First-principles data

TaTiCo4Mo2 (P-4m2); DFT-r2SCAN; mean atomic volume: 13.0 Å^3/atom